Simulation summary

Compound & Case & Method & Remark & Result \\
\hline
gas-phase protolysis Pt(CH3)2(cod) + HBr → Pt(CH3)(cod)Br + CH4 & cod: 1,5-cyclooctadiene & PBE0-D3(BJ)//ωB97X-D3(BJ) & the same calculation in ωB97M-V missed its lab check on activation energies & activation enthalpy at 298 K (from separated reactants, singlet path) 14.2 kJ/mol \\
gas-phase oxidative addition of NH₃ to IrH(PF₃)₃ to form IrH₂(NH₂)(PF₃)₃ & - & r²SCAN-D4//ωB97X-D3(BJ) & the same calculation in ωB97M-V missed its lab check on activation energies; a lower saddle may exist; strong spin-orbit coupling is left out & activation enthalpy at 298 K (from separated reactants, triplet path) 264.2 kJ/mol \\